DFT results

| formula | symmetry | case | functional | remark | result |
|---|---|---|---|---|---|
| sinoite (Si2ON2) | - | molybdenum incorporated on the silicon sublattice (Mo_Si) | r2SCAN with HSE06 band edges | further charges may be stable | emission FWHM at 300 K for electron capture in charge state +1 0.70 eV |
| zinc-blende InP | F-43m | cobalt diffusing interstitially, +1 charge state, unpaired electrons: 2 | r2SCAN | The search reached its limit of time before it had tried every likely hop, so a lower path is likelier than usual | energy barrier for three-dimensional migration 0.51 eV |
| Al4B6O15 | R3 | aluminum-on-boron antisite defect (Al_B), 9b site (0.2, 0.14, 0.66), under growth conditions most favorable to the defect | r2SCAN with HSE06 band edges | further charges may be stable | E_form at the VBM (q = 0) 1.62 eV; E_form at the VBM (q = -1) 8.09 eV; E_form at the VBM (q = -2) 13.95 eV |
| Ba2CaUO6 | C2/m | K on Ba's site, in the growth that favours it most | r2SCAN with HSE06 band edges | further charges may be stable | E_form at the VBM (q = +1) 1.36 eV; E_form at the VBM (q = -1) 2.08 eV |
| CaCN2 (11-20) | R-3m | outermost layer CaCN2, subsurface CaCN2, from the bulk band edges | r2SCAN | - | IP 4.74 eV |
| perovskite TlCrO3 (010) | - | outermost layer TlO, subsurface O, from the bulk band edges | r2SCAN+U | - | CBM depth below vacuum 4.48 eV |
| Cu2HfTe2Se | C2/m | nitrogen incorporated on the selenium sublattice (N_Se), under the most favorable growth conditions for the defect | r2SCAN with HSE06 band edges | - | E_form (EF at midgap) 1.38 eV |
| γ-Y2Si2O7 | - | nitrogen incorporated on the oxygen sublattice (N_O), site at 0 0 0, multiplicity 2, Wyckoff letter a | r2SCAN with HSE06 band edges | - | (0/1+) charge transition level above the VBM 1.35 eV; (0/1+) charge transition level below the CBM 5.37 eV; (1-/0) charge transition level above the VBM 2.78 eV; (1-/0) charge transition level below the CBM 3.94 eV |